Calculations on an In atom (bonded to 5 O; to 6 O without the defect; 3.49 Å from the defect) at an O vacancy (charge +2; the missing O was bonded to 2 In and 2 Ga; nearest metals Ga at 2.3 Å, In at 2.3 Å, Ga at 2.4 Å, In at 2.6 Å and Ga at 3.4 Å) in a-InGaO (In:Ga = 3:1) with r2SCAN (remark: not checked against measurements; a learned potential made the glass; includes a lasting rearrangement of the glass; without the cell's charged background, about 0.2 eV higher per unit of positive charge; with the core hole its sign may differ) yield an initial-state In 1s core-level shift (CLS) from the mean In binding energy in the defect-free film of 0.33 eV and an In 1s binding energy shift in the initial-state approximation, relative to the same atom without the defect of 0.27 eV. Calculations on a regular Si–Si bond with an extra N near the interface of SiO₂ on Si₀.₅Ge₀.₅(001) strained to the silicon lattice (in the Si₀.₅Ge₀.₅, 1.6 Å away from interface 1) with HISS (remark: one site in one model; the defect moves or rebonds away from this site; not checked against measurements) yield a binding energy of N relative to a free N atom (positive if bound), charge state +1 before and after binding of 8.14 eV, an energy released on binding a free N atom when EF lies at the top of the Si₀.₅Ge₀.₅ valence band of 6.84 eV and a binding energy with respect to free atomic nitrogen for a mid-gap Fermi level in Si₀.₅Ge₀.₅ (positive means favourable) of 6.35 eV. Calculations on the recoil ejection of HfF5 from the surface of rearranged form of amorphous HfO2 with F, then modified (O replaced by 2 F: 5.0 per nm²) (kick along the outward normal to the group HfF5 as a whole with ligands that it shared with its neighbours, which has 2 Hf-F and 4 F-Hf bonds to the surface and whose Hf lies 1.82 Å below the highest atom, 1.19 nm² cell at 0 K, one trajectory after a recoil of 7.741 eV, the departing fragment being the kicked atoms with any ligands that hung on them, less any that have broken away) with r2SCAN molecular dynamics (remark: may be off, as the trajectory didn't conserve energy well; a learned potential made the glass) yield a Δz of the departing fragment at 401.03 fs of 3.69 angstrom, a Δz of the departing fragment at 458.03 fs of 4.02 angstrom and a Δz of the departing fragment at 542.03 fs of 4.50 angstrom. Calculations on CH₃ on the Si-terminated CoSi₂(111) surface bearing 0.7 1,4-diisopropyl-1,4-diazabutadiene ligands per nm² (1.49 nm² cell, iPr-dad: 1,4-diisopropyl-1,4-diazabutadiene) with r2SCAN+rVV10//rev-vdW-DF2 (remark: the same calculation in rev-vdW-DF2 missed its lab check on clean surfaces) yield an adsorption energy E_ads (negative = bound) of -2.32 eV. With HISS + transition-state theory with a kT/h prefactor, we obtain for near-interfacial oxygen vacancy in the HfO₂/Si(001) system (1.0 Å into the amorphous HfO2 from interface 2, the lower (001) face of Si against HfO2, total charge +1, reaction: H in the O vacancy → the vacancy + H on a nearby anion) (remark: one path at one site in one model; not checked against measurements) a lg(kf/s⁻¹), ZPE-corrected, at 125 °C of -7.8, a lg(kf/s⁻¹), ZPE-corrected, at 400 °C of 0.9, a log10 of the ZPE-corrected reverse rate constant in s⁻¹ at 125 °C of 3.9 and a log10 of the ZPE-corrected reverse rate constant in s⁻¹ at 400 °C of 7.8. Calculations on CH₃N(ads) → CH₂N(ads) + H(ads) on Al-terminated D023-ZrAl₃(110) with optB88-vdW//rev-vdW-DF2 (remark: the same calculation in rev-vdW-DF2 missed its lab check) yield an activation energy from the adsorbed reactant of 1.10 eV. With DD-PBE0 on HSE06 geometries, we obtain for Hf on Al's site next to Hf on Al's site in wurtzite AlN (space group P63mc) (charge 0, spin 1, about Cs symmetry, nucleus: N with 2 Al at 1.80 to 1.85 Å and 2 Hf at 2.06 Å, 2.06 Å from the atom with the most spin) (remark: the ground state is unsure) a ¹⁴N isotropic hyperfine coupling constant of 0.54 MHz, a nitrogen-14 anisotropic hyperfine parameter (A∥ − a)/2 of 1.14 MHz, a CQ(¹⁴N) of 0.56 MHz and a ∫(ρ↑ − ρ↓) dV over the atom's Voronoi cell of 0.121 electrons. Calculations on chlorine atoms randomly occupying aluminum lattice sites in Al₃Sc (space group Pm3̄m) (16% of Al sites, equivalent to 12.0 per 100 total lattice sites, no thermal vibrations, isotropic average) with r2SCAN + Kubo-Greenwood on PBEsol geometries (remark: many defects may have changed form on relaxing) yield a ρ_res of 160 uOhm cm and a residual electrical resistivity normalized by defect concentration of 13 μΩ cm per % of sites. Calculations on an O atom (neighbours In at 2.06 Å (which has 5 O), In at 2.07 Å (6 O), In at 2.11 Å (6 O)) in amorphous mixed oxide of indium, gallium and zinc in the atomic proportions 5:1:6 (sample 6, generated by quenching, no defect introduced, smeared by 1 eV, energy axis anchored to the peak position measured for ZnO) with r2SCAN with half a core hole (remark: such values missed their lab check; a learned potential made the glass) yield an O K-edge XANES onset energy at σ = 0.25 Mb of 531.23 eV, an absorption-weighted mean photon energy ⟨E⟩ at the O K edge from 528 to 548 eV of 538.63 eV, a 1st peak energy in O K-XANES (of 3 peaks) of 533.6 eV, an O K-edge XAS peak position (peak 2 of 3) of 538.9 eV and a photon energy at the 3rd of 3 O K-edge absorption maxima of 545.2 eV. Calculations on an O atom (bonded to 2 Ga and 1 Zn; 3.84 Å from the defect) at interstitial H (charge +1; as a hydroxyl; nearest metals Ga at 2.4 Å, Zn at 2.6 Å, Ga at 2.6 Å, Zn at 3.1 Å and Ga at 3.1 Å) in a-GaZnO (Ga:Zn = 5:1) with r2SCAN (remark: such values missed their lab check; a learned potential made the glass; includes a lasting rearrangement of the glass) yield a ¹⁷O quadrupole coupling C_Q (eQV_zz/h) of 5.68 MHz and a quadrupole asymmetry parameter η of 0.42. With B3LYP-D4/C-PCM with 12 explicit outer waters, we obtain for the [TeO(C₂O₄)(OH)₄]²⁻ anion in water (octahedral, singlet, ligand bound by 1 carboxyl O; ligand, in any protonation state: oxalate) an average Te–O(carboxyl) bond length of 2.153 angstrom, a d_avg(Te=O) of 1.883 angstrom, a mean Te–O(hydroxo) distance of 1.968 angstrom, a number of hydrogen bonds donated to outer-sphere water molecules of 3 and a total number of HBs accepted from the outer solvating waters of 11. With r2SCAN, we obtain for P_Ta substitutional defect in amorphous Ir₄₅Ta₅₅ (mean value over the sites sampled) (remark: this method missed its lab check; a learned potential made the glass; only 1 site gave a value; sites were chosen for an easy hop of the host's atom) a ΔQ relative to Ta self-diffusion (ΔEm − Eb, vacancy mechanism, Eb > 0 for attraction) of 0.52 eV. Calculations on N₂H₄ adsorbed on (211)-oriented rhodium after prior adsorption of 1.7 C₅H₅ groups per nm² (periodic surface cell of 1.78 square nanometres) with r2SCAN+rVV10//rev-vdW-DF2 (remark: the same calculation in rev-vdW-DF2 missed its lab check on clean surfaces; the search may have missed a lower arrangement of the layer; the slab's lower magnetic state isn't used) yield an adsorption energy E_ads (negative = bound) of -1.65 eV. Calculations on the band of the C-C stretch of CH3 bonded to C (mixed with the N-C stretch of CH2 bonded to C and N; the 3rd highest in wavenumber of 3 such; one mode per cell) at the reacting site after the step Hf(NEtMe)4 → Hf(NEtMe)3* + NEtMe* on p(2×2) buckled-dimer reconstruction of clean Ge(100) (slab model with a cell area of 1.3 nm²) with rev-vdW-DF2 (remark: the product may have lower forms) yield a band position (harmonic approximation) of 857 cm^-1. With r2SCAN with semicore states, we obtain for a Zn atom (bonded to 4 O at 1.95 to 2.09 Å) in a-GaZnO (Ga:Zn = 1:5) (sample 4, generated by quenching, no defect introduced) (remark: such values missed their lab check; a learned potential made the glass; the sign means little, as η is near 1) a C_Q(⁶⁷Zn) of 8.6 MHz. Calculations on substitutional Si on the Ga site near the interface of Si₃N₄ on the polar faces of GaN (1.5 Å deep in GaN from interface 2, the N-polar (0001̄) face of GaN in contact with Si₃N₄, 4-fold N coordinated) with HSE06 (remark: one site in one model; one charge is only metastable; this method missed its lab check) yield a +1/-1 CTL relative to the GaN VBM of 4.57 eV, a thermodynamic transition level (+1/-1), energy below the conduction band edge of GaN of -1.36 eV, a Fermi level above the amorphous Si₃N₄ VBM at which charge states +1 and -1 have equal formation energy of 4.29 eV and a trap depth below the conduction band of amorphous Si₃N₄, +1/-1 transition of 0.15 eV.